Calculated properties

formula; system; theory; remark; log10 of the reaction rate per free site in s⁻¹ from the gas phase at 1 Torr and 25 °C; log10 of the reaction rate per free site in s⁻¹ from the gas phase at 1 Torr and 250 °C; log10 of the reaction rate per free site in s⁻¹ from the gas phase at 1 Torr and 600 °C; log10 k (k in s⁻¹, reaction from the adsorbed state, 25 °C); log10 k (k in s⁻¹, reaction from the adsorbed state, 250 °C); log10 k (k in s⁻¹, reaction from the adsorbed state, 600 °C)
low-cristobalite SiO₂(101) carrying 4.9 single silanol (≡Si–OH) sites per nm²; etch step (*CH2)SiF(CH3)2 + H2O(g) → *CH3 + SiF(CH3)2(OH)(g) (H2O breaking the last Si-C back bond), cell area 1.63 nm²; transition-state theory on HSE06-D3(BJ)//r2SCAN+rVV10 with a CCSD(T) cluster correction; r2SCAN+rVV10 missed its lab check on barriers; -28.4; -15.2; -8.0; -27.1; -9.9; -0.7